Simulation summary

* Mg2Hg5Se2Te5 [R3m]: PET-OMat-S (machine-learned potential) (remark: without LO-TO splitting) ω_max(Γ) 280 cm⁻¹